Relaxed structures from a DFT study of an ordered monolayer of the silanetriol C11H24O3Si (O-H* + R-Si(OH)3 → O-Si(OH)2R* + H2O, R = undec-10-enyl) on hydroxylated α-Al2O3(0001), with 15.3 bridging OH per nm²

They can include metastable forms, forms that only their symmetry keeps from distorting, and reference structures, such as a clean host or a free molecule. Many lattices were held, and may come from another functional. Learned potentials proposed many of the starting structures, and made any amorphous part.

A slab (7 Al, 11 C, 25 H, 14 O and 1 Si atoms), relaxed in rev-vdW-DF2 with the first 5 atoms held:
58
Lattice="4.4914 -1.5559 0 -0.8983 4.6676 0 0 0 42" pbc="T T F"
Al 0.001 0 1
O 2.917 -0.966 1.137
O 1.299 1.069 1.137
O 3.871 1.453 1.137
Al 0.899 2.593 2.002
Al 2.697 0.518 2.299
O -0.217 1.619 3.29
O 2.296 2.112 3.307
O 0.619 4.045 3.304
Al 0.003 0.001 4.185
Al 0.899 2.591 4.637
O 3.119 -1.06 5.514
O 1.084 0.958 5.503
O 3.869 1.643 5.499
Al 2.676 0.519 6.421
Al -0.896 4.661 6.801
O 2.423 1.957 7.537
H 0.941 3.216 7.486
O 1.576 -0.503 7.589
O 4.105 -0.161 7.929
H 2.246 1.757 8.496
H 0.144 3.885 9.187
Si -0.201 1.71 9.544
O 1.415 1.325 9.808
O -0.354 3.318 9.836
H 1.832 1.767 10.57
H 2.324 -0.665 10.922
C 3.416 -0.619 11.02
H 2.924 3.03 11.112
H 3.519 1.202 12.245
C 3.794 0.133 12.313
H 0.403 1.679 12.453
H 2.041 -0.364 13.488
C 3.143 -0.469 13.561
H 2.443 3.108 13.591
H 3.483 1.267 14.811
C 3.645 0.171 14.854
H 0.252 1.59 14.921
C 2.992 -0.386 16.119
H 1.897 -0.214 16.078
H 2.225 3.181 16.146
C 3.56 0.223 17.4
H 3.423 1.323 17.376
H 0.165 1.614 17.427
C 2.936 -0.337 18.678
H 1.839 -0.174 18.66
H 2.179 3.232 18.702
C 3.521 0.279 19.949
H 0.131 1.721 19.947
H 3.329 1.37 19.951
H 1.854 -0.295 21.204
C 2.96 -0.343 21.238
H 2.328 3.252 21.276
C 3.458 0.357 22.466
H 3.059 1.366 22.633
H 0.292 0.422 23.199
C -0.134 1.423 23.324
H 0.214 2.001 24.182

A slab (7 Al, 11 C, 25 H, 14 O and 1 Si atoms), relaxed in rev-vdW-DF2 with the first 5 atoms held:
58
Lattice="4.4914 -1.5559 0 -0.8983 4.6676 0 0 0 42" pbc="T T F"
Al 0.001 0 1
O 2.917 -0.966 1.137
O 1.299 1.069 1.137
O 3.871 1.453 1.137
Al 0.899 2.593 2.002
Al 2.696 0.521 2.299
O -0.218 1.626 3.303
O 2.301 2.115 3.289
O 0.617 4.045 3.306
Al -0.001 0.003 4.185
Al 0.901 2.595 4.637
O 1.135 0.974 5.499
O 3.851 1.676 5.513
O 2.223 3.572 5.503
Al 2.705 0.504 6.421
Al 0.006 0.004 6.799
O 1.586 -0.438 7.536
H 0.339 2.317 7.486
O 4.141 0.058 7.589
O 2.579 2.076 7.925
H 1.851 -0.495 8.495
H 0.159 1.29 9.183
Si 2.213 2.078 9.541
O 0.898 1.141 9.833
O 1.737 3.67 9.805
H 1.136 3.807 10.56
H 3.911 0.789 10.916
C 3.323 1.71 11.013
H -0.491 4.13 11.1
H 1.705 0.891 12.256
C 2.492 1.666 12.312
H 1.953 2.625 12.452
H 3.803 0.397 13.484
C 3.358 1.411 13.549
H -0.278 3.673 13.548
H 1.706 0.894 14.857
C 2.589 1.565 14.86
H 2.182 2.595 14.918
H 3.767 0.232 16.1
C 3.434 1.289 16.104
H -0.132 3.453 16.059
C 2.699 1.595 17.408
H 2.386 2.659 17.402
H 1.76 1.007 17.455
H 0.019 3.398 18.568
H 3.769 0.245 18.722
C 3.533 1.325 18.66
C 2.849 1.78 19.948
H 2.672 2.872 19.895
H 1.848 1.313 20.029
H 0.223 3.336 21.072
C 3.664 1.459 21.209
H 3.69 0.358 21.343
C 3.104 2.099 22.444
H 2.021 1.992 22.595
H 1.308 -0.207 23.234
C -0.672 4.335 23.345
H 4.256 -1.436 24.225

A slab (7 Al, 11 C, 25 H, 14 O and 1 Si atoms), relaxed in rev-vdW-DF2 with the first 5 atoms held:
58
Lattice="4.4914 -1.5559 0 -0.8983 4.6676 0 0 0 42" pbc="T T F"
Al 0.001 0 1
O 2.917 -0.966 1.137
O 1.299 1.069 1.137
O 3.871 1.453 1.137
Al 0.899 2.593 2.002
Al 2.695 0.518 2.3
O -0.216 1.625 3.303
O 2.296 2.11 3.306
O 0.612 4.046 3.29
Al 0 0.001 4.18
Al 0.9 2.594 4.641
O 3.084 -1.051 5.497
O 1.108 0.933 5.504
O -0.611 3.24 5.508
Al 2.689 0.54 6.424
Al 3.585 3.111 6.787
O 2.365 2.026 7.522
O 4.086 0.035 7.598
H 0.347 2.234 7.602
O 1.4 -0.429 7.915
H 2.206 1.899 8.495
H 3.777 -0.381 9.114
Si 1.659 -0.327 9.56
O 1.495 1.322 9.822
O 3.213 -0.739 9.862
H 1.956 1.699 10.592
H -0.374 2.493 10.88
C -0.167 3.564 10.999
H 3.38 2.564 11.092
H 1.643 3.378 12.237
C 0.627 3.81 12.299
H 1.681 0.231 12.45
H -0.139 2.143 13.455
C -0.079 3.247 13.536
H 3.364 2.052 13.557
H 1.674 3.308 14.807
C 0.616 3.641 14.838
H 1.551 0.08 14.906
H 3.376 1.832 16.114
H -0.052 1.976 16.058
C -0.05 3.084 16.096
H 1.542 -0.004 17.398
H 1.699 3.247 17.359
C 0.634 3.555 17.379
H 3.414 1.799 18.691
H -0.03 1.93 18.655
C -0.016 3.039 18.662
H 1.651 -0.028 19.899
H 1.748 3.179 19.907
C 0.699 3.533 19.92
C 0.029 3.09 21.228
H 3.491 1.949 21.253
H -0.076 1.989 21.255
H 1.948 -0.04 22.441
C 0.78 3.563 22.436
H 0.898 1.735 23.51
C 1.148 2.799 23.469
H 1.701 3.211 24.316

A slab (7 Al, 3 H and 12 O atoms), relaxed in rev-vdW-DF2 with the first 5 atoms held:
22
Lattice="4.4914 -1.5559 0 -0.8983 4.6676 0 0 0 42" pbc="T T F"
Al 0.001 0 1
O 2.917 -0.966 1.137
O 1.299 1.069 1.137
O 3.871 1.453 1.137
Al 0.899 2.593 2.002
Al 2.696 0.519 2.3
O -0.218 1.624 3.301
O 2.299 2.113 3.297
O 0.617 4.045 3.301
Al 0 0.001 4.184
Al 0.9 2.593 4.636
O 1.119 0.961 5.501
O 3.868 1.673 5.506
O 2.206 3.583 5.508
Al 2.707 0.519 6.427
Al -0.891 4.661 6.786
O 1.552 -0.33 7.681
O 4.08 -0.01 7.659
H 0.459 1.993 7.703
O 2.387 2.056 7.672
H 1.078 3.537 8.035
H 2.664 1.669 8.524

A slab (21 Al, 22 C, 53 H, 40 O and 2 Si atoms), relaxed in rev-vdW-DF2 with the first 15 atoms held:
138
Lattice="2.6948 7.7793 0 -5.3896 6.2234 0 0 0 42" pbc="T T F"
Al -0.897 4.668 1
Al -5.389 6.224 1
Al -1.796 9.335 1
O -0.621 3.009 1.137
O -2.472 5.258 1.137
O 0.401 5.737 1.137
O -4.091 7.293 1.137
O -1.519 7.677 1.137
O 1.121 8.369 1.137
O -3.37 9.925 1.137
O -0.498 10.404 1.137
O -2.417 12.344 1.137
Al 0.899 2.594 2.002
Al -3.592 4.149 2.002
Al 0.001 7.261 2.002
Al -2.694 6.744 2.299
Al 0.897 9.853 2.3
Al -3.592 11.409 2.302
O -0.22 1.625 3.299
O -2.195 3.662 3.301
O 0.613 4.045 3.298
O -3.873 5.602 3.287
O -1.114 6.295 3.302
O 1.395 6.783 3.301
O -3.093 8.338 3.304
O -0.284 8.714 3.299
O -2.014 10.955 3.306
Al -0.903 4.669 4.172
Al -5.383 6.222 4.165
Al -1.795 9.334 4.192
Al 0.893 2.599 4.64
Al 0.001 7.266 4.642
Al -0.896 11.922 4.646
O -0.614 3.223 5.528
O -2.284 5.155 5.483
O 0.225 5.612 5.503
O -4.281 7.185 5.492
O -1.518 7.908 5.517
O 1.286 8.283 5.519
O -3.21 9.82 5.525
O -0.685 10.283 5.524
O -2.418 12.574 5.478
Al -2.708 6.748 6.422
Al 1.8 5.203 6.456
Al 0.882 9.854 6.488
Al -0.881 4.667 6.748
Al 2.685 7.789 6.739
Al -1.831 9.357 6.8
O -2.062 3.59 7.596
O -3.864 5.753 7.628
O -1.297 6.253 7.596
O 1.509 6.711 7.573
H -0.506 6.852 7.595
O -2.24 10.904 7.647
O -0.395 1.53 7.702
H 0.391 2.133 7.743
O -2.998 8.227 7.65
H -1.499 11.551 7.716
O -0.347 8.972 7.842
O 0.565 4.323 7.87
H -1.93 3.454 8.549
H 1.771 6.4 8.479
H -3.769 6.016 8.56
H -2.675 8.004 8.554
H -1.307 5.631 9.042
H 1.787 8.611 9.245
Si 0.544 4.556 9.53
Si -0.339 8.953 9.516
H -2.936 3.661 9.875
O -0.969 5.191 9.888
O 1.664 5.698 10.005
O 1.149 8.353 9.97
O -1.499 7.91 10.087
H -0.029 2.331 10.33
H 1.366 6.609 10.272
H -1.249 6.971 10.276
H -1.784 10.755 10.266
C -0.702 10.566 10.365
H -3.673 8.797 10.501
C 0.737 3.067 10.621
H -2.554 4.949 11.753
C -0.286 10.628 11.846
H -1.926 2.552 11.962
C 0.53 3.466 12.108
H -3 10.773 12.127
H -0.212 4.281 12.188
H -1.528 12.365 12.198
C -3.174 4.274 12.372
H -0.873 9.909 12.443
H 0.095 2.61 12.657
C -3.558 10.097 12.793
H -2.937 9.189 12.909
H 1.916 6.554 13.35
H -2.267 6.559 13.558
H 0.231 6.163 13.728
C -2.821 4.495 13.84
H -1.79 4.142 14.035
H -3.963 6.325 13.99
C 1.271 6.041 14.091
C -2.937 5.97 14.217
C -3.729 10.782 14.151
H -0.787 11.665 14.487
H -0.742 0.895 14.658
H -2.773 10.709 14.701
H 0.923 4.008 14.766
H 0.248 8.519 15.103
H -1.991 8.314 15.253
C 1.273 8.248 15.425
C 1.437 6.728 15.45
C -2.606 6.292 15.673
H -3.693 8.157 15.688
H -2.942 12.716 15.839
H -0.482 2.991 15.943
H -1.595 5.915 15.92
C -2.68 7.792 15.947
H 0.728 6.289 16.181
H -3.304 5.752 16.344
H -2.163 3.003 16.496
C -1.151 2.645 16.758
C 1.583 8.891 16.78
H -1.567 10.136 16.843
H -0.107 0.784 17.109
H -3.294 10.161 17.235
C -2.348 8.204 17.38
H 0.877 8.516 17.544
C -2.324 9.732 17.546
H -1.366 7.785 17.671
C -0.708 3.264 18.05
H -3.085 7.766 18.08
H 0.271 2.937 18.425
H -2.391 4.502 18.437
C -1.405 4.155 18.761
C -1.998 10.184 18.936
H 1.698 5.194 19.27
H -1.062 9.798 19.361
H -1.02 4.562 19.699
C -2.758 11.006 19.666
H -2.469 11.308 20.675

A slab (21 Al, 22 C, 53 H, 40 O and 2 Si atoms), relaxed in rev-vdW-DF2 with the first 15 atoms held:
138
Lattice="1.7966 12.4468 0 -4.4914 1.5559 0 0 0 42" pbc="T T F"
Al -4.49 1.556 1
Al -0.897 4.668 1
Al -1.796 9.335 1
O -1.574 0.59 1.137
O -3.192 2.625 1.137
O -0.621 3.009 1.137
O -2.472 5.258 1.137
O 0.401 5.737 1.137
O -1.519 7.677 1.137
O 1.121 8.369 1.137
O -0.498 10.404 1.137
O -2.417 12.344 1.137
Al -3.592 4.149 2.002
Al 0.001 7.261 2.002
Al -0.897 11.929 2.002
Al -1.796 2.073 2.3
Al -2.694 6.743 2.296
Al 0.899 9.854 2.306
O -0.218 1.621 3.298
O -2.197 3.663 3.295
O -3.879 5.599 3.291
O -1.113 6.294 3.292
O -3.088 8.336 3.298
O -0.28 8.712 3.296
O -2.013 10.959 3.308
O 0.497 11.451 3.311
O -1.179 13.384 3.306
Al -4.49 1.557 4.192
Al -0.902 4.669 4.164
Al -1.791 9.333 4.182
Al -3.598 4.155 4.629
Al 0.008 7.258 4.637
Al -0.903 11.931 4.656
O -1.389 0.511 5.524
O -3.408 2.536 5.522
O -0.626 3.209 5.507
O -2.272 5.155 5.466
O 0.235 5.611 5.478
O -1.506 7.9 5.509
O -3.197 9.814 5.514
O -0.677 10.273 5.511
O -2.427 12.58 5.507
Al -1.827 2.083 6.425
Al -2.666 6.736 6.429
Al 0.902 9.857 6.455
Al -0.861 4.682 6.743
Al -0.043 0.031 6.815
Al -1.803 9.342 6.778
H -2.978 4.044 7.522
O -2.976 1.111 7.628
O -2.088 3.607 7.587
O -3.825 5.74 7.583
O -1.289 6.202 7.646
O -2.995 8.231 7.607
O -2.211 10.898 7.619
O 0.603 11.331 7.589
H -1.498 11.581 7.626
H -0.502 6.796 7.664
O -0.328 8.869 7.823
O -0.406 1.527 7.857
H -2.769 7.965 8.515
H 0.381 11.202 8.535
H -2.813 1.383 8.555
H -3.677 5.672 8.551
H -1.968 3.116 8.955
Si -0.396 1.775 9.514
Si -0.298 8.917 9.468
O -1.827 2.55 9.816
H -1.588 10.675 9.751
O -0.63 10.477 9.937
H -2.523 13.425 9.854
O -3.736 4.445 9.988
H -2.37 7.515 10.08
O 1.238 8.644 10.058
H -2.898 4.023 10.287
H -0.68 5.708 10.252
C -0.302 0.193 10.489
C -1.381 7.759 10.501
H 0.45 12.295 10.584
H -3.24 10.091 11.028
C -0.777 6.458 11.059
H 0.246 6.63 11.445
H -1.62 8.407 11.372
H -1.867 12.071 11.478
H -3.097 2.054 11.834
H -2.659 5.705 11.814
C -4.13 1.668 11.876
H -0.938 3.858 12.161
C -1.643 5.914 12.198
C -2.315 12.645 12.31
H 1.13 10.73 12.394
H -0.186 0.733 12.611
H -1.095 10.306 12.825
C -1.091 4.672 12.896
H -1.769 6.715 12.954
H -0.089 4.898 13.314
H -0.51 12.652 13.508
H -2.999 3.924 13.584
C -1.548 12.273 13.576
C -1.522 10.751 13.747
H -2.566 10.379 13.811
C -2.018 4.201 14.016
H -0.335 8.277 14.125
H -1.281 2.172 14.157
H -1.998 12.749 14.468
H -2.219 5.052 14.697
C -1.475 3.029 14.831
H 0.307 10.59 14.898
C -0.741 10.237 14.955
H -1.823 8.371 15.075
C -0.768 8.711 15.05
H -0.494 3.302 15.265
H -3.414 2.359 15.507
H 0.227 6.115 15.498
C -2.426 2.596 15.946
H -1.156 10.67 15.885
H 0.087 13.001 16.077
H 1.032 8.409 16.23
C -0.042 8.142 16.269
H -1.294 6.413 16.355
C -0.207 6.622 16.381
H -2.596 3.45 16.632
C -1.93 1.399 16.756
H -3.439 5.743 16.863
H -0.973 1.657 17.249
H -0.447 8.616 17.183
H -2.115 13.149 17.329
C 0.352 6.032 17.641
C -3.56 6.387 17.739
C -1.152 13.395 17.814
H -2.332 10.927 18.308
H -3.147 1.807 18.487
H 0.234 6.641 18.548
C -0.686 12.227 18.63
H -3.197 5.995 18.691
C -1.358 11.082 18.782
H 0.289 12.342 19.125
H -0.967 10.264 19.391

A slab (21 Al, 22 C, 53 H, 40 O and 2 Si atoms), relaxed in rev-vdW-DF2 with the first 15 atoms held:
138
Lattice="2.6948 7.7793 0 -5.3896 6.2234 0 0 0 42" pbc="T T F"
Al -0.897 4.668 1
Al -5.389 6.224 1
Al -1.796 9.335 1
O -0.621 3.009 1.137
O -2.472 5.258 1.137
O 0.401 5.737 1.137
O -4.091 7.293 1.137
O -1.519 7.677 1.137
O 1.121 8.369 1.137
O -3.37 9.925 1.137
O -0.498 10.404 1.137
O -2.417 12.344 1.137
Al 0.899 2.594 2.002
Al -3.592 4.149 2.002
Al 0.001 7.261 2.002
Al -1.795 2.076 2.3
Al 1.796 5.187 2.299
Al -2.693 6.743 2.3
O -0.214 1.623 3.308
O -2.189 3.67 3.296
O 0.615 4.041 3.305
O -3.87 5.605 3.3
O -1.117 6.294 3.301
O 1.397 6.781 3.29
O -3.093 8.335 3.296
O -0.283 8.713 3.303
O -2.014 10.96 3.295
Al -0.898 4.673 4.185
Al -1.799 9.34 4.169
Al -2.695 13.997 4.174
Al -3.582 4.158 4.638
Al -0.007 7.266 4.645
Al -4.49 8.806 4.647
O -0.628 3.223 5.529
O -2.277 5.138 5.518
O 0.22 5.627 5.488
O -4.251 7.193 5.543
O -1.541 7.892 5.515
O 1.321 8.261 5.494
O -3.181 9.807 5.5
O -0.67 10.306 5.493
O -2.426 12.568 5.478
Al -1.791 2.071 6.439
Al 1.791 5.194 6.399
Al -2.669 6.732 6.508
Al -1.806 9.326 6.749
Al -0.002 0.007 6.764
Al -0.897 4.672 6.79
O -0.247 8.896 7.548
O 0.679 4.191 7.589
O -3.851 5.746 7.596
O -2.17 10.927 7.586
H -1.439 11.593 7.598
O -0.383 1.538 7.687
H 0.354 2.197 7.686
O -1.29 6.194 7.674
O 1.537 6.681 7.652
O -1.949 3.596 7.835
H -0.555 6.839 7.781
O -2.836 8.262 7.866
H 0.797 4.372 8.539
H -0.088 9.04 8.504
H -3.694 5.631 8.55
H 1.794 6.45 8.562
H -2.62 10.494 8.983
H -1.176 1.548 9.257
Si -2.032 3.551 9.495
Si -2.719 8.373 9.54
H -4.409 6.581 9.931
O 0.797 9.684 9.862
O -2.846 10.017 9.857
O -3.523 4.093 9.963
H 0.193 4.526 10.231
O -1.296 7.839 10.182
H -1.519 11.211 10.219
H -0.547 8.465 10.305
H 0.433 1.952 10.393
C -4.088 7.499 10.447
H -1.183 5.581 10.51
C -0.857 4.529 10.572
H -2.466 13.226 11.833
C -3.853 7.144 11.926
H -2.932 6.545 12.033
H 0.169 10.464 11.969
C -0.849 4.04 12.055
H -0.099 3.235 12.155
H -0.59 0.723 12.28
H -2.956 4.293 12.543
C -5.056 6.359 12.455
H -3.693 8.062 12.524
C -2.178 3.514 12.609
H -0.485 4.871 12.689
H 1.952 5.699 13.564
H -0.649 9.034 13.55
C -5 5.939 13.922
C -2.122 2.961 14.036
H -4.04 5.431 14.135
H 0.967 7.08 14.052
H -1.567 10.426 14.126
H -1.194 2.372 14.174
C 1.923 6.56 14.263
C -0.64 9.845 14.307
H -5.024 6.833 14.576
H -2.076 3.785 14.773
H -1.823 7.473 15.068
H 0.806 4.236 15.187
H -2.831 8.822 15.6
H -0.215 5.591 15.674
C 1.899 6.029 15.695
C -0.707 9.215 15.698
C -1.901 8.268 15.837
C 0.732 5.067 15.917
H 0.231 8.662 15.902
H -2.535 11.737 15.918
H 1.834 6.87 16.413
H -0.767 10.006 16.472
H -3.228 5.917 16.564
H -0.55 2.751 16.766
H -4.168 7.344 17.032
H -1.489 4.187 17.208
C -2.044 7.626 17.217
C 0.633 4.49 17.328
C -3.288 6.729 17.312
C -0.599 3.588 17.487
H -1.139 7.035 17.455
H -3.84 10.144 17.569
H -2.104 8.416 17.99
H 0.581 5.315 18.065
H -1.084 11.891 18.147
H 1.656 8.776 18.407
C -3.518 6.153 18.676
C -0.798 3.056 18.872
C -3.75 4.864 18.941
C -1.01 1.774 19.179
H -3.507 6.874 19.503
H -0.781 3.804 19.676
H -1.226 12.287 19.959
H -1.162 1.446 20.209
